Calculated properties

4H-SiC, iron replacing carbon (FeC), 4H structure, C(k) site, net charge +2, spin 2S = 2, Fe off-center after relaxation, free-carrier scattering omitted, 1E20 defects/cc, isotropic average / HSE06 (partly with r2SCAN force constants) + T-matrix and Boltzmann transport (remark: the same calculation in r2SCAN missed its lab check on dopants that give free carriers; the defect's scattering is probably a little low; leaves out scattering by the defect's spin or reorientation; may not be converged in the phonon mesh; from a small supercell, whose images affect the defect strongly) / lattice thermal conductivity at 300 K (with only the defect's force-constant change) 223 W/(m K)